Simulation summary

TASK gives Ga_i point defect near the interface of a-HfO2 on a-In3GaZn2O8 (3.5 Å into the amorphous HfO2 from interface 1, bonded to 5 O at charge +3, bonded to 1 Hf + 3 O at charge +1) (remark: one site in one model; one charge is only metastable; not converged with the cell's size; the same calculation in HSE06 missed its lab check) a transition level above valence band of amorphous In3GaZn2O8 (+3/+2) of 2.69 eV and a transition level above valence band of amorphous In3GaZn2O8 (+3/+1) of 2.20 eV.

r²SCAN predicts that N substituting for O near the a-Al2O3/a-In3GaZn2O8 interface (site in the amorphous In3GaZn2O8 film, 6.9 Å off interface 1, bonds to 1 gallium, 1 indium and 2 zinc) (remark: one site in one model; a metastable level in HSE06; the glass itself may hold the carrier; the same calculation in HSE06 missed its lab check) has a transition level above valence band of amorphous In3GaZn2O8 (0/-1) of 0.36 eV.